Calculated properties

Formula & System & Method & Remark & Quadrupole coupling C_Q of ⁷¹Ga [MHz] \\
\hline
amorphous InGaZnO4 (cooled at 3 K/ps) & Ga atom (bonded to 4 O; 3.38 Å from the defect) at interstitial H (charge -1; as a hydroxyl; nearest metals Ga at 2.4 Å, Zn at 2.5 Å, Zn at 2.9 Å, Zn at 2.9 Å and Ga at 3.1 Å) & HSE06 on r²SCAN geometries & such values missed their lab check; a learned potential made the glass; metals trap two of the electrons, and in HSE06 such forms are almost never as stable as charge +1 & 8.2 \\